Calculated properties

hydroxylated α-Al$_2$O$_3$(1$\bar{1}$02) surface with 4.1 terminal and 4.1 bridging OH groups per nm², surface Al atom (bonded to 5 O, and to Cl of the adsorbate; 1.6 Å below the adsorbate-free surface's top heavy atom) beside reacted SiMe3Cl (split into C3H9Si (on O) and Cl (on Al)), surface coverage 0.82 nm⁻² by r²SCAN+rVV10 (remark: other products may be lower) -> shortest bond length Al-O 1.79 Å, longest bond length Al-O 2.03 Å, bond length Al-Cl (to the adsorbate) 2.31 Å
clean RuAl(110) surface, ordered monolayer of the carboxylic acid C3H6O2 (R-COOH → RCOO* + ½ H2, R = ethyl), 3.99 molecules/nm², 1 per cell by optB88-vdW on rev-vdW-DF2 geometries (remark: this kind of calculation missed its lab check; r2SCAN+rVV10's magnetism here may be an artefact; such changes were mostly too negative; noisy by about 0.05 eV) -> change in work function on coating -1.14 eV
C diffusion along the Σ3(111)[1$\bar{1}$0] symmetric tilt GB in bcc W by RPBE (remark: the same calculation in r2SCAN missed its lab check) -> segregation energy from its most stable site in bulk W (negative if bound) -2.89 eV
gaseous BMe2(CH2tBu), name: dimethyl(neopentyl)borane by binary-encounter-Bethe (BEB) theory on G0W0 levels//ωB97X-D3(BJ) (remark: not checked against measurements) -> electron-impact ionization rate coefficient (Maxwellian electrons, kT = 2 eV) 3.7e-16 m³/s, electron-impact ionization rate coefficient (Maxwellian electrons, kT = 3 eV) 3.7e-15 m³/s, electron-impact ionization rate coefficient (Maxwellian electrons, kT = 5 eV) 2.8e-14 m³/s, electron-impact ionization rate coefficient (Maxwellian electrons, kT = 10 eV) 1.6e-13 m³/s